DFT results

amorphous In-Ga-Zn-O (In:Ga:Zn = 1:1:4), O atom (of a hydroxyl; neighbours Zn at 2.05 Å (which has 4 O), Zn at 2.12 Å (5 O), Zn at 2.13 Å (5 O); H at 0.965 Å; 0.97 Å from the defect) at interstitial H (charge -1; as a hydroxyl; nearest metals Zn at 2.5 Å, Zn at 2.5 Å, In at 2.7 Å, Zn at 2.7 Å and Zn at 2.8 Å) / DFT (r2SCAN) (remark: such values missed their lab check; a learned potential made the glass; metals trap two of the electrons, and in HSE06 such forms are almost never as stable as charge +1; includes a lasting rearrangement of the glass) / ¹⁷O quadrupole coupling C_Q (eQV_zz/h): -7.34 MHz / electric-field-gradient (EFG) asymmetry η: 0.34
amorphous In-Ga-Zn-O (In:Ga:Zn = 1:3:2), O atom (bonded to 1 In, 1 Ga and 2 Zn; 2.78 Å from the defect) at an O vacancy (charge +2; the missing O was bonded to 2 Ga and 1 Zn; nearest metals Ga at 1.9 Å, Zn at 2.1 Å, Ga at 2.6 Å, Ga at 3.2 Å and Zn at 3.3 Å) / LAK on r2SCAN geometries (remark: such values missed their lab check; a learned potential made the glass) / ¹⁷O quadrupole coupling C_Q (eQV_zz/h): -3.94 MHz
amorphous In-Ga-Zn-O (In:Ga:Zn = 3:1:2), O atom (neighbours Ga at 1.88 Å (which has 4 O), In at 2.08 Å (5 O), Zn at 2.16 Å (4 O), In at 2.28 Å (6 O); 2.06 Å from the defect) at an O vacancy (charge +2; the missing O was bonded to 1 In, 1 Ga and 1 Zn; nearest metals Zn at 1.8 Å, Ga at 2.0 Å, In at 2.6 Å, In at 3.3 Å and In at 3.4 Å) / DFT (r2SCAN) (remark: such values missed their lab check; a learned potential made the glass; the structure isn't a minimum in HSE06) / ¹⁷O quadrupole coupling C_Q (eQV_zz/h): 3.49 MHz / electric-field-gradient (EFG) asymmetry η: 0.72
non-crystalline Ga-Zn oxide of metal composition Ga:Zn = 5:1, O atom (neighbours Ga at 1.88 Å (which has 5 O), Ga at 1.93 Å (4 O), Ga at 1.94 Å (4 O); 2.35 Å from the defect) at interstitial H (charge -1; as H on metal; nearest metals Ga at 1.7 Å, Ga at 1.9 Å, Ga at 2.7 Å, Ga at 3.3 Å and Ga at 3.4 Å) / LAK on r2SCAN geometries (remark: such values missed their lab check; a learned potential made the glass; usually not the lowest form at this charge) / ¹⁷O quadrupole coupling C_Q (eQV_zz/h): 4.33 MHz / electric-field-gradient (EFG) asymmetry η: 0.31
amorphous In-Ga-Zn-O (In:Ga:Zn = 2:1:3), O atom (bonded to 1 Ga and 3 Zn; 3.13 Å from the defect) at an O vacancy holding two H (charge +2; as one H on metal and a hydroxyl; the missing O was bonded to 3 In and 1 Zn; nearest metals In at 2.1 Å, In at 2.1 Å, Zn at 2.5 Å, In at 2.6 Å and Zn at 3.2 Å) / DFT (r2SCAN) (remark: such values missed their lab check; a learned potential made the glass; the sign means little, as η is near 1) / ¹⁷O quadrupole coupling C_Q (eQV_zz/h): -4.22 MHz / electric-field-gradient (EFG) asymmetry η: 0.97
amorphous In2O3, O atom (bonded to 3 In at 2.05 to 2.08 Å), defect-free, quenched sample 5 / HSE06 on r2SCAN geometries (remark: such values missed their lab check; a learned potential made the glass) / ¹⁷O quadrupole coupling C_Q (eQV_zz/h): 5.31 MHz
amorphous In-Zn oxide (In:Zn = 2:1), O atom (bonded to 3 In and 1 Zn; 3.04 Å from the defect) at an O vacancy holding one H (charge +1; as H on metal; the missing O was bonded to 3 In and 1 Zn; nearest metals In at 2.3 Å, In at 2.4 Å, In at 2.4 Å, Zn at 2.7 Å and In at 2.9 Å) / DFT (r2SCAN) (remark: such values missed their lab check; a learned potential made the glass; the structure isn't a minimum in HSE06; includes a lasting rearrangement of the glass) / ¹⁷O quadrupole coupling C_Q (eQV_zz/h): -1.25 MHz / electric-field-gradient (EFG) asymmetry η: 0.29
non-crystalline In-Zn oxide of metal composition In:Zn = 1:5, O atom (bonded to 1 In and 3 Zn; to 1 In and 2 Zn without the defect; 3.79 Å from the defect) at an O vacancy (charge +2; the missing O was bonded to 2 In and 2 Zn; nearest metals Zn at 2.3 Å, Zn at 2.4 Å, In at 2.4 Å, In at 2.7 Å and Zn at 2.9 Å) / DFT (r2SCAN) (remark: such values missed their lab check; a learned potential made the glass) / ¹⁷O quadrupole coupling C_Q (eQV_zz/h): 4.46 MHz / electric-field-gradient (EFG) asymmetry η: 0.55
Ga2O3 in the amorphous phase, O atom (bonded to 3 Ga at 1.82 to 1.94 Å), quenched structure 5, no defects / DFT (r2SCAN) (remark: such values missed their lab check; a learned potential made the glass) / ¹⁷O quadrupole coupling C_Q (eQV_zz/h): 5.57 MHz / electric-field-gradient (EFG) asymmetry η: 0.40
amorphous In-Ga-Zn-O (In:Ga:Zn = 1:1:2), O atom (bonded to 2 In and 1 Ga at 1.84 to 2.15 Å), quenched structure 8, no defects / DFT (r2SCAN) (remark: such values missed their lab check; a learned potential made the glass) / ¹⁷O quadrupole coupling C_Q (eQV_zz/h): 4.45 MHz / electric-field-gradient (EFG) asymmetry η: 0.63
amorphous Ga-Zn oxide (Ga:Zn = 2:1), O atom (bonded to 2 Ga and 2 Zn; to 2 Ga and 1 Zn without the defect; 2.77 Å from the defect) at an O vacancy holding one H (charge -1; as H on metal; the missing O was bonded to 2 Ga and 1 Zn; nearest metals Ga at 1.7 Å, Zn at 2.0 Å, Ga at 2.5 Å, Zn at 3.0 Å and Ga at 3.1 Å) / DFT (r2SCAN) (remark: such values missed their lab check; a learned potential made the glass; metals trap two of the electrons) / ¹⁷O quadrupole coupling C_Q (eQV_zz/h): 3.59 MHz / electric-field-gradient (EFG) asymmetry η: 0.06
amorphous In-Ga-Zn-O (In:Ga:Zn = 3:2:1), O atom (bonded to 1 Ga and 2 Zn; 2.64 Å from the defect) at an O vacancy holding one H (charge -1; as H on metal; the missing O was bonded to 2 In, 1 Ga and 1 Zn; nearest metals Ga at 1.6 Å, In at 2.1 Å, In at 2.2 Å, Zn at 2.9 Å and Zn at 3.0 Å) / DFT (r2SCAN) (remark: such values missed their lab check; a learned potential made the glass; it may ionize in a larger cell; metals trap two of the electrons, and in HSE06 such forms are almost never as stable as charge +1) / ¹⁷O quadrupole coupling C_Q (eQV_zz/h): 5.35 MHz / electric-field-gradient (EFG) asymmetry η: 0.41